Within DFT-HSE06, cubic Na₃CaCl₃ (Pm3̄m, No. 221) is found to have a theoretical smallest valence-to-conduction band separation at the same k-point of 0.58 eV. Cs2Pt (P63/mmc) was studied in HSEsol, where its theoretical smallest valence-to-conduction band separation at the same k-point equals 2.57 eV and its calculated density equals 7.09 g cm⁻³.